Simulation summary

At the LAK on r²SCAN geometries level, an In atom (bonded to 4 O and 1 H; to 5 O without the defect; 1.97 Å from the defect) at interstitial H (charge -1; as H on metal; nearest metals Zn at 1.8 Å, In at 2.0 Å, Ga at 2.8 Å, Ga at 3.1 Å and In at 3.2 Å) in am-InGaZnO4 (remark: such values missed their lab check, which had only other elements; a learned potential made the glass; usually not the lowest form at this charge) shows a quadrupole coupling constant C_Q of ¹¹⁵In of -195 MHz.
At the HSE06 on r²SCAN geometries level, an In atom (bonded to 6 O at 2.14 to 2.28 Å) in amorphous In2O3 (defect-free, quenched sample 3) (remark: such values missed their lab check, which had only other elements; a learned potential made the glass) shows a quadrupole coupling constant C_Q of ¹¹⁵In of 124 MHz.
At the r2SCAN level, an In atom (bonded to 5 O; 3.96 Å from the defect) at an O vacancy holding one H (charge +1; as H on metal; the missing O was bonded to 2 In, 1 Ga and 1 Zn; nearest metals In at 2.0 Å, In at 2.2 Å, Ga at 2.3 Å, Zn at 2.9 Å and Ga at 3.3 Å) in amorphous oxide with a metal composition of In:Ga:Zn = 3:1:2 (remark: such values missed their lab check, which had only other elements; a learned potential made the glass) shows a quadrupole coupling constant C_Q of ¹¹⁵In of -236 MHz and a ηQ of 0.12.